BaMo4O8(PO4)2 (No. 121), N-on-O substitution, Wyckoff 8i, x = 0.13, y = 0.13, z = 0.59, growth conditions giving the defect its lowest formation energy | r²SCAN with HSE06 band edges | formation energy for E_F in the middle of the band gap 1.95 eV
CdTe (cadmium(II) telluride) (No. 181), interstitial Te, Δμ at the growth limit of lowest defect ΔH_f | r²SCAN+rVV10 with HSE06 band edges | formation energy for E_F in the middle of the band gap 1.11 eV
spinel zinc gallium oxide, N-on-O substitution, Δμ at the growth limit of lowest defect ΔH_f | r²SCAN with HSE06 band edges | formation energy for E_F in the middle of the band gap 2.65 eV
PtS (platinum monosulfide) (No. 131), P-on-S substitution, Δμ at the growth limit of lowest defect ΔH_f | r²SCAN with HSE06 band edges (remark: further charges may be stable) | formation energy for E_F in the middle of the band gap 0.59 eV
rutile stannic oxide (No. 136), Ga-on-Sn substitution, Δμ at the growth limit of lowest defect ΔH_f | r²SCAN with HSE06 band edges (remark: further charges may be stable) | formation energy for E_F in the middle of the band gap 1.63 eV
ordered Hg0.5Zn0.5Se (No. 33), Hg on the Zn site, Δμ at the growth limit of lowest defect ΔH_f | r²SCAN+rVV10 with HSE06 band edges | formation energy for E_F in the middle of the band gap 0.19 eV
Bi3InSn2Se8 (C2/m), Pb on Bi's site, site 4i at 0.35 0 0.14, in the growth that favours it most | r²SCAN+rVV10 with HSE06 band edges | formation energy for E_F in the middle of the band gap 0.31 eV
Ag2SiO3 (silver metasilicate) (No. 19), O vacancy, Wyckoff 4a, (x, y, z) = (0.1, 0.94, 0.96), μ_i fixed by the compound's decomposition products | r²SCAN with HSE06 band edges (remark: further charges may be stable) | formation energy for E_F in the middle of the band gap 3.16 eV
CsTmS2 (No. 166), Ba-on-Cs substitution, Δμ at the growth limit of lowest defect ΔH_f | r²SCAN+rVV10 with HSE06 band edges | formation energy for E_F in the middle of the band gap -0.46 eV
Ge3SeS2 (No. 11), N-on-Se substitution, Δμ at the growth limit of lowest defect ΔH_f | r²SCAN+rVV10 with HSE06 band edges | formation energy for E_F in the middle of the band gap 1.17 eV
BaZnPF (No. 129), Er-on-Ba substitution, Δμ at the growth limit of lowest defect ΔH_f | r²SCAN with HSE06 band edges (remark: further charges may be stable) | formation energy for E_F in the middle of the band gap 0.44 eV
hexagonal-diamond germanium (No. 194), substitutional In dopant, Δμ at the growth limit of lowest defect ΔH_f | r²SCAN with HSE06 band edges | formation energy for E_F in the middle of the band gap 0.40 eV